Relaxed structures from a DFT study of interstitial Al in Si (Fd-3m)

They can include metastable forms, forms that only their symmetry keeps from distorting, and reference structures, such as a clean host or a free molecule. Many lattices were held, and may come from another functional. Learned potentials proposed many of the starting structures, and made any amorphous part.

A supercell with the defect (1 Al and 216 Si atoms, charge +2, net moment 1 μB), relaxed in r2SCAN:
217
Lattice="16.3327 0 0 0 0 16.3327 0 -16.3327 0" pbc="T T T"
Si 6.125 -15.651 0.682
Si 11.559 -15.643 0.689
Si 3.412 -12.92 0.686
Si 8.843 -12.928 0.682
Si 14.293 -12.921 0.682
Si 0.682 -10.208 0.682
Si 6.123 -10.209 0.683
Si 11.566 -10.21 0.683
Si 3.405 -7.49 0.682
Si 8.835 -7.498 0.69
Si 14.288 -7.497 0.684
Si 0.69 -4.774 0.689
Si 6.123 -4.767 0.683
Si 3.412 -2.04 0.682
Si 8.836 -2.045 0.684
Si 14.291 -2.042 0.726
Si 0.752 -15.581 0.755
Si 11.496 -4.836 0.754
Si 4.767 -14.289 2.042
Si 10.199 -14.283 2.049
Si 2.043 -11.565 2.042
Si 7.484 -11.568 2.043
Si 12.927 -11.568 2.044
Si 10.206 -8.852 2.045
Si 15.656 -8.85 2.045
Si 4.764 -8.849 2.043
Si 2.05 -6.134 2.049
Si 7.481 -6.127 2.045
Si 4.765 -3.406 2.044
Si 7.482 -0.677 2.045
Si 15.642 -14.269 2.063
Si 12.94 -6.148 2.065
Si 10.184 -3.393 2.065
Si 15.669 -3.42 2.056
Si 2.064 -0.691 2.064
Si 12.912 -0.664 2.056
Si 8.843 -15.652 3.406
Si 14.293 -15.651 3.412
Si 3.413 -15.647 3.412
Si 0.686 -12.919 3.412
Si 6.125 -12.929 3.404
Si 11.567 -12.928 3.405
Si 3.404 -10.208 3.404
Si 8.844 -10.21 3.405
Si 14.289 -10.209 3.404
Si 0.681 -7.49 3.406
Si 6.123 -7.489 3.406
Si 11.561 -7.498 3.416
Si 3.405 -4.766 3.405
Si 8.835 -4.772 3.416
Si 14.287 -4.767 3.413
Si 0.682 -2.04 3.412
Si 6.124 -2.043 3.404
Si 11.566 -2.046 3.414
Si 2.044 -14.289 4.765
Si 7.484 -14.289 4.764
Si 12.927 -14.288 4.765
Si 4.764 -11.569 4.763
Si 10.206 -11.568 4.765
Si 15.652 -11.564 4.767
Si 12.931 -8.852 4.769
Si 2.044 -8.848 4.764
Si 7.485 -8.848 4.765
Si 4.765 -6.127 4.765
Si 10.206 -6.127 4.77
Si 15.656 -6.128 4.766
Si 2.045 -3.406 4.765
Si 7.481 -3.401 4.769
Si 12.929 -3.404 4.77
Si 4.768 -0.68 4.767
Si 10.204 -0.677 4.766
Si 15.653 -0.68 4.768
Si 0.682 -15.651 6.124
Si 6.125 -15.651 6.124
Si 11.566 -15.65 6.124
Si 3.404 -12.929 6.125
Si 8.844 -12.928 6.123
Si 14.29 -12.929 6.124
Si 0.682 -10.208 6.124
Si 6.124 -10.209 6.125
Si 11.565 -10.208 6.126
Si 3.405 -7.489 6.123
Si 8.844 -7.489 6.128
Si 14.291 -7.488 6.126
Si 0.683 -4.766 6.124
Si 6.125 -4.767 6.126
Si 11.566 -4.766 6.128
Si 3.404 -2.043 6.124
Si 8.845 -2.042 6.126
Si 14.291 -2.042 6.125
Si 4.766 -14.289 7.483
Si 10.206 -14.287 7.481
Si 15.656 -14.287 7.481
Si 2.044 -11.567 7.482
Si 7.486 -11.567 7.484
Si 12.932 -11.564 7.481
Si 15.654 -8.85 7.481
Si 4.766 -8.847 7.484
Si 10.207 -8.847 7.486
Si 2.046 -6.126 7.481
Si 7.486 -6.126 7.486
Si 12.928 -6.127 7.485
Si 4.769 -3.401 7.481
Si 10.205 -3.404 7.484
Si 15.655 -3.403 7.48
Si 2.046 -0.676 7.481
Si 7.483 -0.679 7.481
Si 12.93 -0.678 7.48
Si 3.406 -15.651 8.842
Si 8.836 -15.643 8.836
Si 14.288 -15.649 8.837
Si 0.681 -12.926 8.842
Si 6.123 -12.928 8.844
Si 11.562 -12.918 8.836
Si 3.405 -10.209 8.844
Si 8.844 -10.206 8.845
Si 14.291 -10.207 8.845
Si 0.689 -7.497 8.835
Si 6.126 -7.488 8.845
Si 11.569 -7.488 8.846
Si 3.415 -4.77 8.836
Si 8.845 -4.764 8.846
Si 14.296 -4.765 8.837
Si 0.684 -2.044 8.836
Si 6.126 -2.042 8.845
Si 11.567 -2.037 8.837
Si 2.052 -14.281 10.196
Si 7.483 -14.287 10.205
Si 12.94 -14.268 10.185
Si 4.766 -11.566 10.205
Si 10.206 -11.563 10.205
Si 15.656 -11.566 10.203
Si 2.046 -8.85 10.205
Si 7.486 -8.847 10.207
Si 12.928 -8.848 10.205
Si 4.769 -6.127 10.205
Si 10.202 -6.131 10.201
Si 15.646 -6.147 10.184
Si 2.064 -3.393 10.185
Si 7.485 -3.404 10.205
Si 12.916 -3.416 10.191
Si 4.767 -0.677 10.203
Si 10.185 -0.687 10.184
Si 15.671 -0.662 10.191
Si 11.494 -15.58 11.498
Si 0.754 -4.839 11.497
Si 14.293 -2.039 11.525
Si 0.691 -15.641 11.557
Si 6.124 -15.65 11.566
Si 3.406 -12.927 11.567
Si 8.836 -12.917 11.562
Si 14.287 -12.92 11.566
Si 0.683 -10.208 11.566
Si 6.125 -10.207 11.567
Si 11.567 -10.206 11.567
Si 3.415 -7.497 11.562
Si 8.845 -7.487 11.57
Si 14.296 -7.495 11.567
Si 6.126 -4.766 11.567
Si 11.563 -4.77 11.56
Si 3.412 -2.045 11.566
Si 8.838 -2.037 11.567
Si 4.766 -14.287 12.925
Si 10.184 -14.267 12.939
Si 15.67 -14.276 12.911
Si 2.045 -11.566 12.925
Si 7.482 -11.563 12.929
Si 12.929 -11.563 12.928
Si 4.77 -8.851 12.929
Si 15.654 -8.852 12.929
Si 10.206 -8.848 12.928
Si 2.066 -6.149 12.939
Si 7.484 -6.127 12.928
Si 12.915 -6.139 12.912
Si 15.722 -3.471 12.859
Si 4.77 -3.404 12.928
Si 10.194 -3.417 12.912
Si 2.057 -0.663 12.91
Si 7.481 -0.679 12.929
Si 12.862 -0.611 12.861
Si 3.412 -15.651 14.293
Si 8.836 -15.649 14.288
Si 14.291 -15.608 14.29
Si 0.682 -12.921 14.293
Si 6.125 -12.928 14.29
Si 11.566 -12.92 14.287
Si 3.404 -10.208 14.29
Si 8.845 -10.208 14.292
Si 14.291 -10.208 14.291
Si 0.684 -7.496 14.289
Si 6.125 -7.487 14.293
Si 11.568 -7.495 14.295
Si 3.412 -4.767 14.287
Si 8.838 -4.765 14.295
Si 14.292 -4.809 14.291
Si 0.724 -2.042 14.29
Si 6.125 -2.042 14.291
Si 11.524 -2.039 14.292
Al 14.292 -2.044 14.292
Si 2.063 -14.27 15.64
Si 4.768 -11.565 15.65
Si 10.185 -6.148 15.643
Si 7.483 -14.287 15.655
Si 12.913 -14.276 15.667
Si 10.204 -11.567 15.655
Si 15.653 -11.564 15.652
Si 7.482 -8.851 15.652
Si 12.93 -8.853 15.654
Si 2.046 -8.85 15.655
Si 4.766 -6.128 15.655
Si 15.67 -6.141 15.668
Si 12.859 -3.473 15.722
Si 2.057 -3.42 15.667
Si 7.48 -3.403 15.654
Si 4.769 -0.68 15.652
Si 10.191 -0.663 15.669
Si 15.722 -0.611 15.72

A supercell with the defect (1 Al and 64 Si atoms, charge +2, net moment 1 μB), relaxed in r2SCAN:
65
Lattice="10.8884 0 0 0 0 10.8885 0 -10.8885 0" pbc="T T T"
Si 0.609 -10.149 0.622
Si 6.185 -4.836 0.622
Si 3.408 -2.038 0.645
Si 6.137 -10.197 0.668
Si 3.403 -7.485 0.681
Si 8.849 -7.484 0.675
Si 0.678 -4.767 0.674
Si 8.849 -2.042 0.681
Si 4.785 -8.838 2.021
Si 10.193 -8.828 2.045
Si 2.03 -6.131 2.025
Si 7.506 -6.141 2.046
Si 4.83 -3.463 1.976
Si 10.203 -3.415 2.025
Si 7.496 -0.661 2.021
Si 1.982 -0.615 1.975
Si 3.407 -10.172 3.398
Si 8.847 -10.208 3.403
Si 0.682 -7.487 3.404
Si 6.125 -7.486 3.403
Si 3.404 -4.807 3.404
Si 8.847 -4.764 3.404
Si 0.638 -2.041 3.404
Al 3.398 -2.046 3.409
Si 6.162 -2.039 3.399
Si 2.032 -8.839 4.773
Si 7.497 -8.836 4.752
Si 4.782 -6.134 4.778
Si 10.189 -6.145 4.751
Si 1.965 -3.48 4.84
Si 7.496 -3.413 4.773
Si 10.2 -0.664 4.777
Si 4.831 -0.614 4.824
Si 0.675 -10.201 6.129
Si 3.401 -7.489 6.125
Si 8.841 -7.492 6.133
Si 6.133 -4.77 6.129
Si 8.846 -2.044 6.125
Si 6.184 -10.15 6.199
Si 0.606 -4.839 6.2
Si 3.403 -2.042 6.168
Si 4.758 -8.83 7.502
Si 10.207 -8.845 7.486
Si 2.055 -6.146 7.507
Si 7.489 -6.126 7.487
Si 4.781 -3.417 7.492
Si 10.188 -3.39 7.507
Si 2.028 -0.664 7.492
Si 7.504 -0.687 7.502
Si 3.401 -10.21 8.847
Si 8.848 -10.204 8.845
Si 6.129 -7.485 8.845
Si 3.402 -4.764 8.849
Si 0.681 -2.043 8.849
Si 6.124 -2.045 8.847
Si 0.672 -7.492 8.853
Si 8.842 -4.773 8.854
Si 2.054 -8.835 10.197
Si 7.496 -8.837 10.197
Si 4.761 -6.14 10.189
Si 10.209 -6.125 10.207
Si 2.034 -3.411 10.199
Si 7.499 -3.391 10.197
Si 4.784 -0.661 10.197
Si 10.193 -0.683 10.189

A supercell with the defect (1 Al and 64 Si atoms, charge +2, net moment 1 μB), relaxed in HSE06:
65
Lattice="10.8884 0 0 0 0 10.8885 0 -10.8885 0" pbc="T T T"
Si 0.607 -10.147 0.62
Si 6.187 -4.838 0.621
Si 3.407 -2.038 0.644
Si 6.136 -10.198 0.669
Si 3.402 -7.485 0.681
Si 8.848 -7.485 0.675
Si 0.678 -4.767 0.674
Si 8.848 -2.043 0.681
Si 4.785 -8.837 2.02
Si 10.192 -8.828 2.046
Si 2.03 -6.131 2.025
Si 7.506 -6.141 2.047
Si 4.832 -3.466 1.973
Si 10.203 -3.415 2.024
Si 7.496 -0.661 2.02
Si 1.979 -0.613 1.973
Si 3.406 -10.171 3.399
Si 8.847 -10.209 3.404
Si 0.682 -7.487 3.404
Si 6.125 -7.487 3.404
Si 3.404 -4.808 3.405
Si 8.847 -4.764 3.404
Si 0.637 -2.041 3.404
Al 3.398 -2.046 3.409
Si 6.164 -2.039 3.399
Si 2.032 -8.838 4.773
Si 7.498 -8.836 4.752
Si 4.782 -6.133 4.778
Si 10.189 -6.145 4.751
Si 1.963 -3.482 4.842
Si 7.496 -3.414 4.773
Si 10.2 -0.663 4.777
Si 4.834 -0.612 4.827
Si 0.675 -10.201 6.129
Si 3.401 -7.488 6.125
Si 8.842 -7.492 6.133
Si 6.133 -4.77 6.129
Si 8.846 -2.044 6.125
Si 6.186 -10.148 6.2
Si 0.605 -4.84 6.202
Si 3.403 -2.042 6.169
Si 4.758 -8.829 7.502
Si 10.208 -8.845 7.486
Si 2.056 -6.146 7.506
Si 7.489 -6.126 7.486
Si 4.782 -3.417 7.492
Si 10.188 -3.39 7.507
Si 2.028 -0.663 7.492
Si 7.505 -0.688 7.502
Si 3.4 -10.21 8.848
Si 8.848 -10.203 8.845
Si 6.13 -7.486 8.845
Si 3.402 -4.764 8.848
Si 0.681 -2.043 8.849
Si 6.124 -2.045 8.848
Si 0.672 -7.492 8.853
Si 8.842 -4.773 8.853
Si 2.054 -8.835 10.196
Si 7.496 -8.838 10.198
Si 4.761 -6.14 10.189
Si 10.209 -6.124 10.206
Si 2.033 -3.412 10.198
Si 7.499 -3.391 10.196
Si 4.784 -0.661 10.197
Si 10.193 -0.684 10.188

A supercell with the defect (1 Al and 64 Si atoms, charge +2, net moment 1 μB), relaxed in PBEsol:
65
Lattice="10.8884 0 0 0 0 10.8885 0 -10.8885 0" pbc="T T T"
Si 0.603 -10.143 0.615
Si 6.192 -4.841 0.616
Si 3.408 -2.036 0.65
Si 6.137 -10.196 0.667
Si 3.403 -7.484 0.683
Si 8.849 -7.484 0.674
Si 0.679 -4.767 0.674
Si 8.849 -2.042 0.683
Si 4.785 -8.838 2.02
Si 10.191 -8.827 2.047
Si 2.031 -6.13 2.026
Si 7.507 -6.142 2.048
Si 4.836 -3.47 1.971
Si 10.203 -3.415 2.026
Si 7.495 -0.66 2.02
Si 1.974 -0.609 1.97
Si 3.409 -10.176 3.398
Si 8.848 -10.212 3.403
Si 0.684 -7.488 3.403
Si 6.122 -7.485 3.404
Si 3.404 -4.805 3.405
Si 8.846 -4.762 3.404
Si 0.64 -2.041 3.404
Al 3.4 -2.044 3.408
Si 6.159 -2.037 3.398
Si 7.499 -8.835 4.747
Si 10.186 -6.148 4.747
Si 2.033 -8.841 4.771
Si 4.781 -6.133 4.778
Si 1.958 -3.487 4.847
Si 7.494 -3.412 4.772
Si 10.201 -0.665 4.777
Si 4.838 -0.608 4.832
Si 0.676 -10.202 6.128
Si 3.4 -7.489 6.123
Si 8.84 -7.493 6.134
Si 6.133 -4.769 6.129
Si 8.845 -2.046 6.123
Si 6.192 -10.143 6.205
Si 0.597 -4.848 6.209
Si 3.403 -2.043 6.166
Si 4.757 -8.828 7.503
Si 10.208 -8.845 7.485
Si 2.058 -6.148 7.509
Si 7.489 -6.125 7.486
Si 4.781 -3.416 7.492
Si 10.185 -3.389 7.51
Si 2.028 -0.665 7.491
Si 7.507 -0.689 7.504
Si 3.401 -10.213 8.846
Si 8.849 -10.203 8.844
Si 6.13 -7.484 8.844
Si 3.401 -4.762 8.849
Si 0.683 -2.044 8.849
Si 6.121 -2.044 8.847
Si 0.67 -7.493 8.855
Si 8.84 -4.775 8.855
Si 2.058 -8.834 10.195
Si 7.497 -8.836 10.196
Si 4.76 -6.141 10.187
Si 10.21 -6.124 10.207
Si 2.035 -3.41 10.201
Si 7.5 -3.386 10.195
Si 4.784 -0.661 10.199
Si 10.192 -0.686 10.187

A supercell with the defect (1 Al and 64 Si atoms, charge +2, net moment 1 μB), relaxed in RPBE:
65
Lattice="10.8884 0 0 0 0 10.8885 0 -10.8885 0" pbc="T T T"
Si 0.604 -10.143 0.616
Si 6.191 -4.841 0.616
Si 3.408 -2.037 0.648
Si 6.137 -10.196 0.667
Si 3.403 -7.484 0.682
Si 8.849 -7.484 0.674
Si 0.679 -4.767 0.674
Si 8.849 -2.042 0.683
Si 4.784 -8.838 2.02
Si 10.191 -8.827 2.047
Si 2.031 -6.13 2.026
Si 7.506 -6.142 2.048
Si 4.836 -3.47 1.971
Si 10.203 -3.415 2.026
Si 7.495 -0.66 2.021
Si 1.975 -0.609 1.97
Si 3.408 -10.175 3.398
Si 8.848 -10.211 3.403
Si 0.684 -7.488 3.403
Si 6.122 -7.485 3.403
Si 3.404 -4.805 3.405
Si 8.847 -4.762 3.404
Si 0.64 -2.041 3.404
Al 3.399 -2.045 3.409
Si 6.16 -2.037 3.398
Si 7.499 -8.835 4.748
Si 10.187 -6.147 4.748
Si 2.033 -8.84 4.772
Si 4.78 -6.133 4.778
Si 1.958 -3.487 4.847
Si 7.494 -3.413 4.772
Si 10.201 -0.665 4.777
Si 4.838 -0.608 4.832
Si 0.676 -10.202 6.128
Si 3.4 -7.489 6.124
Si 8.841 -7.492 6.134
Si 6.133 -4.769 6.129
Si 8.845 -2.045 6.124
Si 6.191 -10.143 6.204
Si 0.599 -4.846 6.207
Si 3.403 -2.043 6.166
Si 4.757 -8.829 7.503
Si 10.208 -8.846 7.485
Si 2.057 -6.148 7.509
Si 7.489 -6.126 7.486
Si 4.78 -3.417 7.492
Si 10.186 -3.389 7.509
Si 2.028 -0.665 7.491
Si 7.506 -0.689 7.504
Si 3.401 -10.212 8.846
Si 8.849 -10.203 8.845
Si 6.13 -7.485 8.844
Si 3.401 -4.762 8.849
Si 0.683 -2.044 8.849
Si 6.122 -2.044 8.847
Si 0.671 -7.493 8.854
Si 8.841 -4.774 8.855
Si 2.057 -8.834 10.195
Si 7.496 -8.837 10.197
Si 4.76 -6.141 10.188
Si 10.21 -6.124 10.207
Si 2.034 -3.41 10.201
Si 7.5 -3.388 10.196
Si 4.784 -0.661 10.199
Si 10.192 -0.686 10.188
